Computed values

compound  space group  case  method  remark  m_e* [m_e]
hafnium titanate  Pmc2_1  under biaxial strain of +1.5% in the (100) plane, other dimensions fixed  r2SCAN  -  1.36
SnSi5C6  P3m1  under biaxial strain of -2.4% in the (0001) plane, other dimensions fixed  PBE  -  0.52
Ga2AlN3  P6_3mc  [0001], [11-20] shear strain component = +3.38%  PBE+D4  -  0.22
GeSi9  I-4m2  -  GFN1-xTB (tight binding)  doubtful  0.35